First-principles data

Within PBEsol, Mg2Cd3SeS4 in Cm is found to have a volume of 24.5 Å^3/atom.

Within r²SCAN, RhTi2 in I4/mmm (-2.4% isotropic strain within the (001) plane) is found to have a volume of 14.9 Å^3/atom.

AgLu2Mg in Fm-3m was studied in AM05, where its volume equals 22.9 Å^3/atom.

Within rev-vdW-DF2, TiZrAl2 in P4mm is found to have a volume of 17.8 Å^3/atom.

SnAlCuSe4 in I-4 (-2% isotropic strain within the (001) plane) was studied in LDA, where its volume equals 23.1 Å^3/atom.

PdCoFe2 in Cmmm was studied in BLYP, where its volume equals 13.3 Å^3/atom.

SnCuSbTe in R3m was studied in HSE06, where its volume equals 30.2 Å^3/atom.

Within PBEsol, Ni5AuSn6 in R-3 (-2.25% biaxial strain in the (0001) plane) is found to have a volume of 17.2 Å^3/atom.